transition-state theory on rev-vdW-DF2//r2SCAN+rVV10 (no better than guessing on published processes) predicts that the initial uptake of tricarbonyl(2,3-dimethylbutadiene)ruthenium with no inhibitor on bare Pt(111) versus methylated amorphous SiO2 (a model of SiOCH), with 2.8 Si-CH3 and 1.4 OH per nm² (precursor pressure of 10 Pa) (remark: this method missed its lab check on sticking probabilities; first steps on ideal surfaces, not a film's selectivity; one patch of a glass that a learned potential made; the slab may have a lower form; this approach missed its lab check on selectivity; uptake on Pt(111) may be too high; uptake on SiOCH may be too low) has a log10 of the ratio of the uptake rate on Pt(111) to that on SiOCH at 150 °C of 14.3.